crystal, symmetry, system, theory, remark, result
CH3(ads) on Ru(0001) precovered with cyclopentadienyl (Cp) groups at 1.3 per nm², -, cell cross-section 1.59 nm^2, rev-vdW-DF2, this method missed its lab check on clean surfaces, adsorption energy (negative if bound) -2.39 eV
cubic zirconium nitride ZrN, "Fm-3m, No. 225", tantalum on a zirconium site at a coherent twin boundary on (111) passing through the cation plane, r2SCAN meta-GGA, -, Bader charge of Ta (on the site nearest the fault plane) 1.61 e; distance from Ta to its nearest atom (on the site nearest the fault plane) 2.282 Å; Bader charge of Ta (far from the fault) 1.98 e; distance from Ta to its nearest atom (far from the fault) 2.238 Å; relaxation volume (far from the fault) -3.4 Å³
ferroelectric orthorhombic HfO2, -, "N_O–Si_Hf, charge -1, at a 4-fold site of O, C1 symmetry, local vibrational mode: the 3rd highest of 3", r2SCAN meta-GGA, "its lab check passed, but had no case like this; the structure may be metastable in r2SCAN; may lie within the host's longitudinal optical band", harmonic wavenumber 799 cm-1
cubic SrTiO3, Pm-3m, Ag on Ti's site, DD-RSH-CAM, -, zero phonon line (electron capture at charge -1) 2.50 eV; relaxation energy (electron capture at charge -1) 1.15 eV; mean phonon energy (electron capture at charge -1) 89 meV; lower bound on the Huang Rhys factor (electron capture at charge -1) 12.9; classical barrier to nonradiative capture (electron capture at charge -1) 0.40 eV; emission peak if radiative (electron capture at charge -1) 1.35 eV
bare Mo(110) slab, -, "S atom (bonded to C, and to 2 Mo of the surface) of intact adsorbed COS, coverage 0.89 × 10¹⁴ cm⁻²", r2SCAN+rVV10, "partly dissociated, with a bond stretched by over 18%; at best metastable, as a reacted form is lower", bond length S-C 1.86 Å; shortest bond length S-Mo (to the surface) 2.43 Å; longest bond length S-Mo (to the surface) 2.50 Å; height above the adsorbate-free surface's top heavy atom 2.1 Å
an O vacancy with added S near the interface of amorphous ZrO2 on amorphous Al2O3, -, 0.1 Å into the amorphous Al2O3 from interface 1, HISS, one site in one model; includes a wider rearrangement of the stack; a lower structure may be missing; not checked against measurements, "passivation reaction energy (negative if exothermic) exchanging atoms with orthorhombic S8 (Fermi level at mid-gap of amorphous ZrO2) 1.03 eV; passivation reaction energy (negative if exothermic) from H2S, releasing H2 (Fermi level at mid-gap of amorphous ZrO2) 1.53 eV"
the aqueous equilibrium [Ag(C5H7O2)(H2O)] ⇌ [Ag(C5H7O2)(OH)]⁻ + H⁺, -, "ligand, in any protonation state: acetylacetonate", LC-ωPBE-D3(BJ)/SMD//B3LYP-D4 with no outer waters and a literature proton hydration energy, the same calculation in ωB97M-V/SMD missed its lab check; the method's mean absolute error on like measurements is 4.1 log units, pKa at 25 °C 13.5
α-cristobalite SiO2(101) with 4.9 single silanols per nm², -, "band of the Si-O stretch of OH bonded to Si (mixed with the bend of OH bonded to Si; motion of the slab's own bonds; 5 modes per cell) at the reacting site before the step O-SiMe3* + HfCl4 → O-HfCl3* + SiMe3Cl (earlier: SiMe3(NMe2) binds at O-H and loses NMe2 as HNMe2), 1.6 nm² cell", DFT (PBEsol), -, mean length of the stretching bonds 1.640 Å
amorphous indium-gallium oxide (1:2 In:Ga), -, "O atom (bonded to 1 In and 2 Ga; 3.17 Å from the defect) at interstitial H (charge -1; as H on metal; nearest metals Ga at 1.6 Å, In at 1.9 Å, Ga at 2.9 Å, Ga at 3.3 Å and In at 3.6 Å)", LAK on r2SCAN geometries, "such values missed their lab check; a learned potential made the glass; usually not the lowest form at this charge; the sign means little, as η is near 1", quadrupole coupling C_Q of ¹⁷O -3.60 MHz
reactant adduct in the vapor-phase ligand-exchange step VCl4 + Al(C2H5)3 → V(C2H5)Cl3 + Al(C2H5)2Cl, -, multiplicity = 2, ωB97X-D3(BJ), -, Al-Cl distance (bond that the reaction forms) 2.65 Å; Al-Cl Mayer bond order (bond that the reaction forms) 0.22
the gas-phase ligand exchange Cu(acac)2 + SiH(CH3)3 → CuH(acac) + Si(CH3)3(OC(CH3)(CHC(CH3)(O))), -, acac: acetylacetonate, transition-state theory with Eckart tunneling on ωB97M-V//ωB97X-D3(BJ), not checked against measurements, "log10 of the reaction probability per collision (100 °C, high-pressure limit) -18.3; log10 of the reaction probability per collision (200 °C, high-pressure limit) -15.8; log10 of the reaction probability per collision (300 °C, high-pressure limit) -14.1; log10 of the reaction probability per collision (400 °C, high-pressure limit) -12.8"
β-Si3N4(0001) with 6.0 NH2 and 6.0 NH per nm², -, "reaction N-H* + ScCp3 → N-Sc(C5H5)2* + CpH (first ligand exchange), 1.50 nm² cell", r2SCAN+rVV10, -, "theoretical gap of the thin slab with its surface states (before the step) 3.70 eV; theoretical gap of the thin slab with its surface states (after the step, with any gaseous product gone) 2.26 eV"
gas-phase reaction MoCl4(NCMe)2 + SiH4 → MoHCl3(NCMe)2 + SiH3Cl, -, NCMe: acetonitrile, PBE0-D3(BJ), not checked against measurements, reaction entropy at 298 K and 1 bar 32 J/(mol K)
amorphous indium-zinc oxide (2:1 In:Zn), -, "In atom (neighbours O at 2.03, 2.07, 2.15, 2.21 and 2.33 Å; nearest metal In at 3.10 Å; 2.47 Å from the defect) at an O vacancy (charge +2; the missing O was bonded to 3 In; nearest metals In at 1.9 Å, In at 2.2 Å, In at 2.5 Å, In at 3.0 Å and In at 3.2 Å)", r2SCAN meta-GGA, "not checked against measurements; a learned potential made the glass; without the cell's charged background, about 0.2 eV higher per unit of positive charge; with the core hole its sign may differ", initial-state In 1s binding-energy shift (relative to its element's mean in the defect-free film) 0.25 eV; initial-state In 1s binding-energy shift (relative to the same atom without the defect) 0.38 eV
single Mg adatom at a close-packed step of Rh(100), -, -, transition-state theory on r2SCAN+rVV10 with PBEsol's prefactor, this method missed its lab check on barriers; the program warned about an electronic state; the slab's magnetism may be an artefact, rate per path of hopping on the terrace (25 °C) 3100 s⁻¹; rate per path of hopping on the terrace (100 °C) 220000 s⁻¹; rate per path of hopping on the terrace (250 °C) 2.8e+07 s⁻¹; rate per path of hopping on the terrace (400 °C) 4e+08 s⁻¹
"aqueous cleavage of the Si-C bond of SiF3-CH=CH2 (a cluster model of a low-k film, as made or after a plasma) by water", -, "associative mechanism, in pure water, 3 extra water molecules treated explicitly", ωB97M-V/C-PCM//B3LYP-D4, this method missed its lab check, "Gibbs energy of the reactant complex relative to the separated reactants (25 °C) 28.7 kJ/mol; Gibbs energy of the first transition state relative to the separated reactants (Si-O forms, 25 °C) 33.6 kJ/mol; Gibbs energy of the first intermediate relative to the separated reactants (adduct, 25 °C) 28.0 kJ/mol; Gibbs energy of the second transition state relative to the separated reactants (H transfer, 25 °C) 31.0 kJ/mol; Gibbs energy of the second intermediate relative to the separated reactants (adduct, 25 °C) 35.4 kJ/mol; Gibbs energy of the third transition state relative to the separated reactants (Si-O forms, Si-C breaks and 2 H transfers, 25 °C) 124.5 kJ/mol"
the reaction CoCl2* + Si* → CoCl* + SiCl* on Si-terminated CoSi2(111) precovered with 16.1 Si per nm², -, 1.12 nm² cell, harmonic transition-state theory on rev-vdW-DF2, "this method missed its lab check on clean surfaces' barriers; the barrier may be too low, as DFT didn't follow the whole path; DFT didn't follow the whole path", "log10 of the backward rate constant in s⁻¹ (300 °C, per site at unit coverages) 9.9"
gaseous SnF4(NCMe), -, name: (acetonitrile)tetrafluorotin, G0W0@ωB97X-D3(BJ)//ωB97X-D3(BJ), not checked against measurements, "binding energy of occupied level 2 (counted from the highest, with levels of like energy grouped) 14.3 eV; binding energy of occupied level 3 (counted from the highest, with levels of like energy grouped) 14.6 eV; binding energy of occupied level 4 (counted from the highest, with levels of like energy grouped) 15.0 eV; binding energy of occupied level 5 (counted from the highest, with levels of like energy grouped) 15.9 eV; binding energy of occupied level 6 (counted from the highest, with levels of like energy grouped) 16.9 eV; binding energy of occupied level 7 (counted from the highest, with levels of like energy grouped) 17.7 eV"
4H-SiC, -, "S dopant on a C site adjacent to a vanadium dopant on a Si site, 4H polytype, charge +1, spin 1, on the quasi-cubic site of C and the quasi-cubic site of Si, about C3v symmetry, nucleus: Si with 3 C at 1.84 to 1.85 Å and 1 S at 2.18 Å, 3.73 Å from the atom with the most spin, mean of 3 alike", HSE06 hybrid DFT, -, net spin on the atom (in its Voronoi cell) 0.009 electrons; net s spin on the atom (in its PAW sphere) 0.001 electrons; net p spin on the atom (in its PAW sphere) 0.004 electrons; net d spin on the atom (in its PAW sphere) 0.001 electrons
the product complex of the gas-phase ligand exchange Hf(N(CH3)2)3Cp + AlH3 → HfH(N(CH3)2)2Cp + AlH2(N(CH3)2), -, singlet, PBE0-D3(BJ)//ωB97X-D3(BJ), not checked against measurements, enthalpy at 298 K relative to the separated reactants -169.1 kJ/mol
otherwise H-covered Si(001)-2×1, -, "band of the Si-Cl stretch of Cl bonded to Si (mixed with the antisymmetric Si-C stretch of C bonded to four Si; 2 modes per cell) at the reacting site after the step SiH2Cl2(g) → SiH2Cl* + Cl* (at the two atoms of one dimer (bare Si and bare C)), 2.4 nm² cell", DFT (PBEsol), the product may have lower forms, mean length of the stretching bonds 2.067 Å
amorphous In-Ga-Zn oxide (In:Ga:Zn = 4:1:1), -, "O atom (bonded to 3 In and 1 Zn; 2.94 Å from the defect) at an O vacancy (charge +2; the missing O was bonded to 3 In and 2 Zn; nearest metals In at 2.3 Å, Zn at 2.5 Å, In at 2.5 Å, Zn at 2.5 Å and In at 2.6 Å)", LAK on r2SCAN geometries, such values missed their lab check; a learned potential made the glass; includes a lasting rearrangement of the glass, quadrupole coupling C_Q of ¹⁷O -2.21 MHz
a-In–Ga–Zn–O with cation ratio In:Ga:Zn = 1:1:2, -, "Zn atom (bonded to 4 O; 3.05 Å from the defect) at an O vacancy (charge +2; the missing O was bonded to 1 Ga and 3 Zn; nearest metals Zn at 1.7 Å, Zn at 2.4 Å, Ga at 2.4 Å, Zn at 3.0 Å and Ga at 3.3 Å)", LAK on r2SCAN geometries, such values missed their lab check; a learned potential made the glass; includes a lasting rearrangement of the glass, quadrupole coupling C_Q of ⁶⁷Zn 28.3 MHz
"m-WO3(001), initially bare, θ(HCl) = 5.5 nm⁻²", -, 1.08 nm^2 surface supercell, HSE06//r2SCAN+rVV10, -, highest occupied level of the slab's upper half (relative to vacuum) -8.39 eV; lowest unoccupied level of the slab's upper half (relative to vacuum) -5.98 eV